Computed values

Ge4ScTa (space group #22), [100] axis strained uniaxially by +1.6% by PET-OMat-S (machine-learned potential) -> E_strained − E_unstrained 2.606 meV per atom, uniaxial tensile stress (negative in compression) 2.950 GPa